Calculated properties

rev-vdW-DF2//r2SCAN+rVV10 predicts that the reaction [C2F3O2]* + HfCl4 → Cl* + [C2F3O2]HfCl3* at a full inhibitor layer of CF3COOH (bound by CF3COOH → C2O2F3* + ½ H2; 6.3 per nm²) on clean Ru(0001) (1.57 nm² cell) (remark: not checked against measurements; a higher saddle may lie on the way; from a constrained structure, not a true saddle) has a transition-state energy referenced to the reactants at infinite separation of 2.04 eV and an ETS − EIS, with the adsorbed state as initial state (IS) of 2.31 eV.
rev-vdW-DF2//r2SCAN+rVV10 predicts that the reaction O-H* + HfCl4 → O-HfCl3* + HCl at a full inhibitor layer of butanethiol (bound by BuSH → C4H9S* + H*; 0.7 per nm²) on dried a-SiO2 substrate with strained Si exposed at the surface and free OH at 1.4 groups/nm² (1.45 nm² cell) (remark: not checked against measurements; one patch of a glass that a learned potential made; the slab has a lower form) has a transition-state energy referenced to the reactants at infinite separation of -0.15 eV, an ETS − EIS, with the adsorbed state as initial state (IS) of 0.65 eV, a ΔE‡ shift of the TS level by the inhibitor (inhibited − uninhibited, best site on each) of 0.06 eV, a ΔE, separated reactants → adsorbed products of -0.26 eV and an overall energy change of reaction from isolated reactants to isolated products of -0.07 eV.
rev-vdW-DF2//r2SCAN+rVV10 gives the reaction Mo(CO)6 → MoC6O6(NH2)* (in which the surface's Si-N bond parts, with what it took from the surface in brackets) at a full inhibitor layer of butylamine (bound by BuNH2 → C4H11N*; 1.7 per nm²) on non-crystalline Si3N4 with 4.3 surface NH2 and 4.3 surface NH per square nanometer (1.16 nm² cell) (remark: not checked against measurements; its edge-sharing tetrahedra may be unusually reactive; one patch of a glass that a learned potential made; the slab has a lower form) a transition-state energy referenced to the reactants at infinite separation of 0.61 eV, an ETS − EIS, with the adsorbed state as initial state (IS) of 1.09 eV, a ΔE‡ shift of the TS level by the inhibitor (inhibited − uninhibited, best site on each) of -0.42 eV and a ΔE, separated reactants → adsorbed products of -0.49 eV.
optB88-vdW//r2SCAN+rVV10 gives the reaction Hf(NMe2)4 → Hf(NMe2)3* + NMe2* (Hf(NMe2)4 = tetrakis(dimethylamido)hafnium) at a full inhibitor layer of pyrrole (bound by pyrrole → C4H4N* + ½ H2; 4.7 per nm²) on clean W(110) (1.48 nm² cell) (remark: not checked against measurements; from a constrained structure, not a true saddle) a transition-state energy referenced to the reactants at infinite separation of 3.60 eV, an ETS − EIS, with the adsorbed state as initial state (IS) of 4.88 eV and a ΔE‡ shift of the TS level by the inhibitor (inhibited − uninhibited, best site on each) of 6.56 eV.
rev-vdW-DF2//r2SCAN+rVV10 gives the reaction [C6H5N]H* + MoCp2H2 → [C6H5N]MoH(C5H5)2* + H2 (MoCp2H2 = bis(cyclopentadienyl)dihydridomolybdenum) at a full inhibitor layer of aniline (bound by aniline + OH* → C6H6N* + H2O; 4.5 per nm²) on amorphous Al2O3 with 7.2 OH per nm² (1.11 nm² cell) (remark: not checked against measurements; from a constrained structure, not a true saddle; one patch of a glass that a learned potential made; the slab has a lower form) a transition-state energy referenced to the reactants at infinite separation of 5.94 eV and an ETS − EIS, with the adsorbed state as initial state (IS) of 6.38 eV.